Simulation summary

When triclinic Hf₂SnO₅ (P1̄) is calculated with r2SCAN+rVV10, the formation energy is -3.20 eV per atom.

We ran HSE06 on monoclinic Pd₃TiO₅ (P2/m) and found that its formation energy is -1.39 eV per atom.

We ran r2SCAN on Ru3O8 (Cmmm) and found that its formation energy is -0.93 eV per atom.

We ran r2SCAN on tetragonal Y₂ScSi₂ (P4/mbm) and found that its formation energy is -0.83 eV per atom.

We ran r2SCAN on monoclinic V₂PdAu₂ (C2/m) and found that its formation energy is -0.13 eV per atom.

We ran r2SCAN on monoclinic NiTi₂S₄ (C2/m) and found that its formation energy is -1.33 eV per atom.

When monoclinic CuCd₃O₄ (Pm) is calculated with r2SCAN+U, the formation energy is -1.06 eV per atom.

We ran r2SCAN on orthorhombic LaFe₂CAs (Cmcm) and found that its formation energy is -0.40 eV per atom.

When monoclinic LaNbF₇ (P2₁/c) is calculated with r2SCAN+rVV10, the formation energy is -3.83 eV per atom.

When triclinic Zr₇CN₈ (P1̄) is calculated with r2SCAN, the formation energy is -1.62 eV per atom.

When rhombohedral Mg₂MnSnO₆ (R3) is calculated with r2SCAN+U+rVV10, the formation energy is -2.38 eV per atom.

We ran r2SCAN on hexagonal La₆MnTe₂ (P6̄2m) and found that its formation energy is -0.78 eV per atom.

We ran r2SCAN+rVV10 on triclinic AgTaSb₂Te₆ (P1̄) and found that its formation energy is -0.18 eV per atom.

We ran r2SCAN on hexagonal ScFeGe (P6̄2m) and found that its formation energy is -0.57 eV per atom.

When cubic Mn₃GeB (Pm3̄m) is calculated with r2SCAN, the formation energy is -0.08 eV per atom.

When ScAsS3 (P-1) (no spin) is calculated with r2SCAN+rVV10, the formation energy is -1.08 eV per atom.

We ran r2SCANh on cubic Ca₂RuH₆ (Fm3̄m) and found that its formation energy is -0.76 eV per atom.

We ran r2SCAN+U on monoclinic Mo₃O₈ (P2₁/c) and found that its formation energy is -1.91 eV per atom.

When trigonal Ir₂WTe₆ (P3̄1m) is calculated with r2SCAN+rVV10, the formation energy is -0.07 eV per atom.

When pyrochlore bismuth zirconate is calculated with r2SCAN, the formation energy is -2.55 eV per atom.

When tetragonal RuRe₂O₆ (P4₂/mnm) is calculated with r2SCAN, the formation energy is -1.46 eV per atom.

When cubic Ni₂Cu₃ (P4₁32) is calculated with r2SCAN, the formation energy is 0.06 eV per atom.

We ran HSE06 on monoclinic LiBe₄In₄Al₅Si₆N₂₀ (Pc) and found that its formation energy is -1.02 eV per atom.

When triclinic GeSb₂Se₅ (P1̄) is calculated with r2SCAN+rVV10, the formation energy is -0.25 eV per atom.